At the r2SCAN+rVV10 level, a c-ZrO2 (111) slab in vacuum (Fm-3m, 2 cation layers) (adsorbates: none, symmetry: constrained) (remark: not checked against measurements; keeps its phase only while its symmetry is held) shows a surface excess stress parallel to the cell edge of length 7.18 Å (positive values indicate tension) of 5.21 N/m, a transverse surface stress (90° to the 7.18 Å cell axis, tensile > 0) of 5.20 N/m and a shear surface stress abs(f_12) (axis 1 along the 7.18 Å lattice vector) of 0.00 N/m.